Q: What does HSE06 on r2SCAN+rVV10 geometries give for vacancy-compensated Ba-doped HfO2 (monoclinic, P21/c) with 6.25% Ba on cation sites and 3.12% vacancies on O sites (Hf30Ba2O62 SQS supercell, one configuration, matched to the polar phase's (111) plane at +2% biaxial strain, own lowest-energy orientation) (remark: not checked against measurements; the monoclinic phase is strongly distorted)?
A: The calculated bandgap energy (counting any defect levels) is 5.6 eV.

Q: What does HSE06 on r2SCAN+rVV10 geometries give for wurtzite AlN with Mg on 25% of the cation sites and W on 8.33% of the cation sites (stress-free, one quasi-random Al32Mg12W4N48 cell, uniform polarization reversal through the layered hexagonal structure) (remark: an electronic state is unsure; a structure has almost no gap, so the k-mesh may be too coarse)?
A: The calculated bandgap energy (at the transition state) is 0.4 eV.

Q: What does HSE06 on r2SCAN+rVV10 geometries give for perovskite (CaTiO3)_8 containing 1 Ca-site Bi and 1 Ti-site Sc (P1, one SQS, σ_ij = 0) (remark: not checked against measurements)?
A: The calculated bandgap energy is 3.5 eV.

Q: What does HSE06 on r2SCAN+rVV10 geometries give for wurtzite GaN with Be on 12.5% of the cation sites and Ge on 12.5% of the cation sites (stress-free, one quasi-random Ga36Be6Ge6N48 cell, lowest unconstrained path found for polarization reversal in 48 formula units)?
A: The calculated bandgap energy (at the transition state) is 3.0 eV.

Q: What does DFT-LDA give for a bilayer of SnSSe (S-Sn-Se from the bottom) in AbC AcB stacking (sites lettered from the bottom, anions in capitals) (remark: not checked against measurements)?
A: The calculated bandgap energy is 0.6 eV.

Q: What does HSE06 on r2SCAN+rVV10 geometries give for oxygen-deficient antipolar Pbca ZrO2 with cation fractions of 3.12% La and 3.12% Sc compensated by vacancies at 1.56% of the oxygen positions (zero external stress, random alloy modelled by one Zr30LaScO63 SQS) (remark: not checked against measurements)?
A: The calculated bandgap energy (counting any defect levels) is 5.0 eV.

Task: estimate the HSE06 on r2SCAN+rVV10 geometries result for the AbC BcA-stacked ZrSSe/SnSe2 heterobilayer with ZrSSe on top, ordered Se-Zr-S from the bottom (stacking listed bottom to top, anions in uppercase, layers strained to a common in-plane lattice constant) (remark: not checked against measurements).
Answer: calculated bandgap energy 1.3 eV

Q: What does HSE06 on r2SCAN+rVV10 geometries give for polar orthorhombic Hf0.5Zr0.5O2 (space group 29) with a cation-site Ti fraction of 12.5% (uniform switching with polar-spacer interchange, (001) film, ε_biax = +2%, one quasirandom Hf14Zr14Ti4O64 cell)?
A: The calculated bandgap energy (at the transition state) is 4.7 eV.

Q: What does HSE06 on r2SCAN+rVV10 geometries give for antipolar Pbca-Hf0.5Zr0.5O2 with 3.12% of the host cations replaced by strontium and 1.56% of the oxygen sites left vacant to compensate (Zr16Hf15SrO63 SQS supercell, one configuration, matched to the polar phase's (111) plane at -3% biaxial strain, own lowest-energy orientation) (remark: not checked against measurements)?
A: The calculated bandgap energy (counting any defect levels) is 5.6 eV.

Task: estimate the GGA-PBEsol result for antipolar Pbca-Hf0.5Zr0.5O2 with 6.25% of the host cations replaced by tin (Hf15Zr15Sn2O64 SQS supercell, one configuration, matched to the polar phase's (111) plane at 0% biaxial strain, own lowest-energy orientation) (remark: not checked against measurements).
Answer: calculated bandgap energy (counting any defect levels) 3.7 eV

Task: estimate the DFT-LDA result for an α-In2Se3-type In2S3 bilayer with AcBbA BcCaB stacking and the fourfold-coordinated cations of both layers next to the interface (at 2 GPa vertical pressure, sites listed from the bottom up, capitals for anions) (remark: not checked against measurements; a layer's own planes slip at some shifts, so it may keep its form only by symmetry).
Answer: calculated bandgap energy 0.9 eV

Task: estimate the HSE06 on r2SCAN+rVV10 geometries result for Mg-substituted polar orthorhombic Hf0.75Zr0.25O2 with Mg on 6.25% of cation sites and 3.12% of the O sites vacant to compensate it (fully relaxed at zero stress, one Hf23Zr7Mg2O62 special quasirandom structure, uniform switching path that exchanges the polar and spacer layers).
Answer: calculated bandgap energy (at the transition state) 5.5 eV

Task: estimate the HSE06 on r2SCAN+rVV10 geometries result for wurtzite Zn0.67Mg0.33O with Ti on 4.17% of the cation sites and compensating vacancies on 4.17% of the cation sites (stress-free, one quasi-random Zn28Mg16Ti2O48 cell, uniform polarization reversal through the layered hexagonal structure).
Answer: calculated bandgap energy (at the transition state) 3.6 eV

Q: What does DFT-LDA give for t-phase ZrO2 (P42/nmc) doped with 3.12% Sc (cation-site basis) and 1.56% H (anion-site basis) (zero external stress, random alloy modelled by one Zr31ScO63H SQS) (remark: not checked against measurements)?
A: The calculated bandgap energy (counting any defect levels) is 3.6 eV.

Q: What does HSE06 on r2SCAN+rVV10 geometries give for wurtzite-type ZnO containing In at 8.33% of cation sites and charge-balancing cation vacancies at 4.17% of cation sites (zero external stress, random alloy modelled by one Zn42In4O48 SQS) (remark: this method missed its lab check)?
A: The calculated bandgap energy (counting any defect levels) is 2.3 eV.

Task: estimate the DFT-LDA result for a (001) MgO/ZnO superlattice in the rock-salt structure (2/2 cation-plane stacking, zero stress, P4/nmm symmetry) (remark: not checked against measurements).
Answer: calculated bandgap energy 2.2 eV